Computed values

With r2SCAN ΔSCF on r2SCAN+rVV10 geometries, we obtain for a surface Zr atom (bonded to 8 O; 1.6 Å below the adsorbate-free surface's top heavy atom) beside reacted acetylacetone (enol) (split into C5H7O2 (on Zr) and H (on O)) on hydroxylated m-ZrO2(-111) at a bridging OH coverage of 4.5 nm⁻² (coverage = 0.75/nm2) (remark: its lab check passed, but had no case like this; other products may be lower; less sure for a transition metal in a compound) a binding energy offset of the zirconium 3d5/2 photoemission peak from the substrate's own peak of 0.33 eV, a Zr 3d5/2 XPS shift due to initial-state effects, measured from the substrate's own peak of 0.30 eV and a final-state relaxation term in BE(Zr 3d5/2) − BE(substrate Zr 3d5/2) of 0.03 eV.